rhombohedral MgCd2Sn2Se5 (space group R-3m), R-3m atomic arrangement with 40% mixed pairs by GGA-PBEsol → E_rel (reference: R3m ordering, 20% unlike pairs) 0.897 meV/atom
rhombohedral ordered GeS0.5Se0.25Te0.25 (space group R3m), R3m atomic arrangement with 40% mixed pairs by GGA-PBEsol (remark: doubtful: it relaxed to a cell whose proportions differ from the given one's by over 8%) → E_rel (reference: R3m ordering, 20% unlike pairs) 0.140 meV/atom
rhombohedral ordered Cd0.4Hg0.2Zn0.4Te (space group R3m), R3m atomic arrangement with 30% mixed pairs by HSE06 (remark: doubtful: it includes the strain energy of another functional's geometry) → E_rel (reference: R3m ordering, 20% unlike pairs) -0.359 meV/atom
rhombohedral TaNb2WC4 (space group R3m), R3m atomic arrangement with 10% mixed pairs by r²SCAN (remark: doubtful) → E_rel (reference: R3m ordering, 20% unlike pairs) 10.70 meV/atom
rhombohedral Hf2Nb2WC5 (space group R3m), R3m atomic arrangement with 10% mixed pairs by OFR2 (remark: doubtful: it includes the strain energy of another functional's geometry) → E_rel (reference: R3m ordering, 20% unlike pairs) 20.65 meV/atom